Simulation summary

Sn2ZnSr (P21/m, #11), (010) surface plane, d_slab = 6.8 Å by DFT-PBEsol → theoretical bandgap 0.0 eV